DFT results

We ran revPBE on B1 HgS (same cell size and shape as CdS) and found that its Debye temperature from elastic wave velocities is 197.0 K. In the lab, unstrained HgS (phase not stated) shows a Debye temperature of 152 K (calorimetric, extrapolated to 0 K).
When LaLuF₆ in P2/m is calculated with DFT (PBE), the Debye temperature from elastic wave velocities is 305.4 K.
We ran DFT (r2SCAN) on ordered Ge₀.₇₅Si₀.₂₅ in P4̄m2 and found that its Debye temperature from elastic wave velocities is 418.8 K.
We ran optB86b-vdW on hcp Ru in P6₃/mmc and found that its Debye temperature from elastic wave velocities is 566.6 K. Experiment gives it a Debye temperature of 600 K (hexagonal, approximate).
We ran DFT (PBE) on ScLuF₆ in P2/m and found that its Debye temperature from elastic wave velocities is 360.6 K.
We ran PET-OMat-S (machine-learned potential) on Ga₂AlPAs₂ in Imm2 and found that its Debye temperature from elastic wave velocities is 364.2 K.
We ran DFT (LDA) on Al₂CS in P3m1 and found that its Debye temperature from elastic wave velocities is 640.9 K.
When ordered Sr₀.₅Ca₀.₅S in P4/mmm is calculated with rVV10, the Debye temperature from elastic wave velocities is 385.0 K.
When rock-salt GaAs is calculated with GFN1-xTB (tight binding), the Debye temperature from elastic wave velocities is 232.9 K. Measurements on GaAs (phase not stated) find a Debye temperature of 359 K (150 K, calorimetric).
We ran DFT (PBEsol) on NaMgBO3 in C2/c and found that its Debye temperature from elastic wave velocities is 525.8 K.
When hcp Ni in P63/mmc is calculated with EAM (force field), the Debye temperature from elastic wave velocities is 417.9 K. As measured, Ni (Fm-3m) has a Debye temperature of 375 K (coarse-grained).
We ran DFT (PBE) on fluorite-type CrH₂ (remark: not the ground state) and found that its Debye temperature from elastic wave velocities is 814.7 K.
We ran DFT (PBE) on ScTaO₄ in I4̄m2 and found that its Debye temperature from elastic wave velocities is 429.5 K.
When YLuSi2O7 in C2 is calculated with DFT (PBEsol), the Debye temperature from elastic wave velocities is 498.1 K.
We ran DFT (r2SCAN) on ordered GaP₀.₅As₀.₅ in P3m1 and found that its Debye temperature from elastic wave velocities is 394.6 K.
When CsGeClI₂ in P4/mmm is calculated with rev-vdW-DF2, the Debye temperature from elastic wave velocities is 171.0 K.
When alpha-V₂O₅ is calculated with DFT (r2SCAN), the Debye temperature from elastic wave velocities is 455.7 K.
When GeSi₁₁ in C2 is calculated with Tersoff (force field), the Debye temperature from elastic wave velocities is 545.5 K.
When beta-Mg₃As₂ in P3̄m1 is calculated with DFT (PBEsol), the Debye temperature from elastic wave velocities is 327.6 K.
When Ga₂AlNAs₂ in Imm2 is calculated with PET-OMat-S (machine-learned potential), the Debye temperature from elastic wave velocities is 395.2 K.
We ran DFT (PBE) on HfGeO₄ in Cmmm and found that its Debye temperature from elastic wave velocities is 558.0 K.
We ran PBE+D3 on LiAgH₂ in R3̄m and found that its Debye temperature from elastic wave velocities is 291.8 K.
We ran PET-OMat-S (machine-learned potential) on TiAs in Fm3̄m and found that its Debye temperature from elastic wave velocities is 375.5 K.
We ran DFT (PBE) on Hg2SSe in R-3m and found that its Debye temperature from elastic wave velocities is 158.7 K.
When B₂AsSb in P3m1 is calculated with WC, the Debye temperature from elastic wave velocities is 543.3 K.
When SrZrO3 in P4/mbm is calculated with rigid-ion Morse (force field), the Debye temperature from elastic wave velocities is 588.5 K.
We ran MACE-MPA-0 (machine-learned potential) on SnGe₄Si in P2₁ and found that its Debye temperature from elastic wave velocities is 303.0 K.
We ran PBE+D3(BJ) on PbSiO₃ in Cmcm and found that its Debye temperature from elastic wave velocities is 445.7 K.
When InAl₂P₃ in I4̄m2 is calculated with DFT (PBEsol), the Debye temperature from elastic wave velocities is 415.0 K.
When Al₄AsPSb₂ in Pm is calculated with PET-MAD-S 1.6 (machine-learned potential), the Debye temperature from elastic wave velocities is 343.9 K.
When InGa₂As₃ in Imm2 is calculated with GFN1-xTB (tight binding), the Debye temperature from elastic wave velocities is 244.5 K.
When BaHfZn₂ in P4/mmm is calculated with DFT (r2SCAN), the Debye temperature from elastic wave velocities is 230.1 K.